Crystal & Symmetry & System & Method & Result \\
\hline
O$_{6}$Si$_{2}$Ti & C2 & +0.75% (001) biaxial strain & DFT-PBE & theoretical bandgap energy 4.14 eV \\
CoSi & Pnma & - & AM05 & DOS near E$_{F}$ (about ±0.4 eV) 0.581 states/eV per atom; largest atomic spin magnetic moment 0.001 μB \\
Ruddlesden-Popper HfO$_{4}$Sr$_{2}$ & - & +1% [100] uniaxial strain & PET-OMAD-S (machine-learned potential) & strain-induced change in total energy 1.110 meV per atom; stress along the uniaxial loading direction (positive for tension) 2.373 GPa \\
LiAg2Sn & Fm-3m & on the lattice of LiPd2Sn & optB88-vdW & DOS near E$_{F}$ (about ±0.2 eV) 0.211 states/eV per atom; mean carrier speed at the Fermi energy 12.93 10⁵ m/s \\